rhombohedral Sc$_{2}$In$_{2}$Ga$_{3}$N$_{7}$ (space group R3m, no. 160) was studied in r2SCAN, where its CBM effective mass equals 0.32 m0.